DFT results

As measured, GaAs0.6Sb0.4 (alloy, F-43m) has a band gap of 0.95 eV (298 K, E0 transition; flash-evaporated films and bulk samples, optical measurement).
Q: What does HSE give for the (100) surface of Ga5As3Sb2 (I-4m2) (8.3 Å film)?
A: The calculated band gap is 1.18 eV.

Task: estimate the GGA-PBEsol result for LaCoSi3(1 0 0) surface (I4mm, #107) (6.2 Å film).
Answer: density of states within about 0.2 eV of the Fermi level 0.494 states/eV per atom

Q: What does r2SCAN+SOC give for an I atom occupying a S lattice site (site 1 of 2) in Sc8P3S4O (R-3m, #166) (1 in 8) (remark: doubtful: it includes the strain energy of another functional's geometry)?
A: The substitution energy is 2.37 eV.

Task: estimate the rMS-RPBEl result for BaCuSi (P4/nmm, #129).
Answer: density of states within about 0.4 eV of the Fermi level 0.525 states/eV per atom

Q: What does r²SCAN give for CsAcTe2 (R-3m, #166)?
A: The hole mass (harmonic mean over directions) is 0.538 m_e.

Task: estimate the TM result for a Sb atom occupying a Ge lattice site (9-fold site) in Y5Ge6 (Cmmm, #65) (1 in 18).
Answer: density of states within about 0.4 eV of the Fermi level 0.441 states/eV per atom

Task: estimate the TM result for Sn2Te5(1 0 0) surface (C2/m, #12) (11.7 Å film) (remark: doubtful: it includes the strain energy of another functional's geometry).
Answer: surface energy 0.14 J/m²

Task: estimate the HSE result for Y2Ni4GaGe3 (P-4m2, #115).
Answer: calculated band gap 0.00 eV

Q: What does r²SCAN give for a Mg atom occupying a Si lattice site in B20 nickel monosilicide (1 in 16)?
A: The lattice constant a is 4.477 Å, the mean distance from the doped site to its 7 nearest neighbours is 2.524 Å and the change in volume per atom is 0.821 %.

Q: What does r²SCAN give for Ga substituting for Co in CoCu6Al (Pmmm) (1 in 4)?
A: The density of states within about 0.4 eV of the Fermi level is 0.328 states/eV per atom, the spin polarisation near the Fermi level is -2.33 %, the net spin moment of the cell is 2.145 μB and the largest spin moment on one atom is 1.928 μB.

Task: estimate the DFT-LDA result for Bi3Sb2Se2 (P-1, #2).
Answer: density of states within about 0.4 eV of the Fermi level 0.324 states/eV per atom

Task: estimate the PET-OMat-S (machine-learned potential) result for Ti4Nb3Pt2 (P-3m1, #164).
Answer: formation energy -0.48 eV per atom